Calculated properties

compound & symmetry & system & method & result \\
\hline
4H-SiC & - & substitutional Bi on the Si site ($\mathrm{Bi_{Si}}$), 2b site, CN = 4 (C), d$_{avg}$ = 1.89 Å & r2SCAN & Bader charge of the Bi atom in charge state +1 1.38 e \\
zincblende InAs & - & substitutional Bi on the As site ($\mathrm{Bi_{As}}$) & r2SCAN+rVV10 & Bader charge of the Bi atom in charge state 0 -0.50 e \\
2H-MoS2 & P63/mmc & Bi on Mo's site & r2SCAN+rVV10 & Bader charge of the Bi atom in charge state +1 1.31 e; Bader charge of the Bi atom in charge state 0 1.31 e; Bader charge of the Bi atom in charge state -2 1.25 e; Bader charge of the Bi atom in charge state -3 1.22 e \\
2H-WSe$_{2}$ & - & substitutional Bi on the Se site ($\mathrm{Bi_{Se}}$) & r2SCAN+rVV10 & Bader charge of the Bi atom in charge state 0 0.24 e; Bader charge of the Bi atom in charge state -1 0.08 e \\